Simulation summary

- ordered Hf0.25Zr0.75P (No. 221), Sb_P defect (next to 2 Hf and 4 Zr), site fraction 1/16: DFT (LDA) (remark: doubtful: it includes the strain energy of another functional's geometry) substitution energy 2.19 eV
- InAl3As3Sb (No. 6), Sn_Al defect (next to 4 As), site fraction 1/12: optPBE-vdW (remark: doubtful: it includes the strain energy of another functional's geometry) substitution energy 1.57 eV
- Mg3RhPd2Ga3 (No. 189), Cu_Mg defect, site fraction 1/9: DFT (r2SCAN) substitution energy 0.93 eV
- Ba2Cd (No. 139), Al_Cd defect, site fraction 1/9: hybrid DFT (HSE06) substitution energy 0.37 eV
- Tl2Cr2PbO8 (No. 166), Ge_Cr defect, site fraction 1/4: DFT (r2SCAN) substitution energy 4.53 eV
- ScPd4As2 (No. 136), Pb_As defect, site fraction 1/8: PET-OMat-S (machine-learned potential) substitution energy 1.07 eV
- NbMoB2 (Amm2), V substituting for Nb, 1 in 7: DFT-PBEsol substitution energy 0.08 eV
- hexagonal perovskite Ba5Ta4O15, Re_Ta defect (3-fold site), site fraction 1/4: hybrid DFT (HSE06) (remark: doubtful: it includes the strain energy of another functional's geometry) substitution energy 6.37 eV
- NbWS4 (No. 8), Ta_Nb defect (site 1 of 2), site fraction 1/6: MACE-MPA-0 (machine-learned potential) (remark: doubtful: it includes the strain energy of another functional's geometry) substitution energy -0.33 eV
- Ba4B2N4O (Cmce), Al substituting for B, 1 in 8: SevenNet-0 (machine-learned potential) substitution energy 3.22 eV
- Mg2ZnSn5O8 (Pmm2), Sb substituting for Mg (site 2 of 2), 1 in 4: rVV10 substitution energy 3.55 eV
- Sr2Pt3Sn (No. 166), Na_Sr defect, site fraction 1/8: MS2 (remark: doubtful: it includes the strain energy of another functional's geometry) substitution energy 0.81 eV
- Ti5NbC3N3 (No. 156), O_N defect (site 3 of 3), site fraction 1/12: SevenNet-l3i5 (machine-learned potential) substitution energy -1.66 eV
- CuAl2-type Ta2Ni, Pt_Ni defect, site fraction 1/8: DFT (r2SCAN) substitution energy -0.76 eV
- Sr2OsO6 (P-3), Na substituting for Sr, 1 in 6: MACE-MPA-0+D3(BJ) (machine-learned potential) substitution energy 4.36 eV
- ScNi2Ge3 (Fmmm), Pt substituting for Ni (5-fold site), 1 in 8: DFT-PBEsol (remark: doubtful: it relaxed to a cell whose proportions differ from the given one's by over 8%) substitution energy 0.05 eV
- Fe3Al (Fm-3m), Au substituting for Al, 1 in 8: DFT (r2SCAN) substitution energy 1.36 eV
- Ge2As2Te5 (No. 164), In_Te defect (next to 3 As), site fraction 1/20: rev-vdW-DF2 substitution energy 0.15 eV
- Hf3ZrTiSe10, S_Se defect (site 2 of 10) in a sheet, site fraction 1/20: DFT-PBEsol (remark: doubtful: it relaxed to a cell whose proportions differ from the given one's by over 8%) substitution energy -0.43 eV
- ScCoBN (No. 129), Bi_Sc defect, site fraction 1/8: DFT-PBEsol substitution energy 6.52 eV
- B20 PtAl, Co_Al defect, site fraction 1/16: DFT (r2SCAN) substitution energy 2.47 eV
- MgCd2S3 (No. 156), Ga_Cd defect (site 4 of 4), site fraction 1/12: hybrid DFT (HSE06) (remark: doubtful: it includes the strain energy of another functional's geometry) substitution energy 1.21 eV
- Sc2S3 (No. 70), Sn_Sc defect (site 2 of 2), site fraction 1/16: PET-MAD-S 1.6 (machine-learned potential) substitution energy 4.86 eV
- ordered Hf0.25Zr0.75C (No. 166), N_C defect (next to 6 Zr), site fraction 1/16: DFT (r2SCAN) substitution energy -2.27 eV